Computed values

* amorphous Ga-Zn-O with Ga:Zn = 2:1, Ga atom (bonded to 4 O; 2.12 Å from the defect) at an O vacancy (charge +2; the missing O was bonded to 2 Ga and 1 Zn; nearest metals Ga at 1.9 Å, Ga at 2.1 Å, Zn at 2.5 Å, Ga at 3.4 Å and Ga at 3.5 Å): DFT-r2SCAN (remark: such values missed their lab check; a learned potential made the glass) ⁷¹Ga quadrupole coupling constant (C_Q) -24.2 MHz, electric field gradient asymmetry parameter 0.87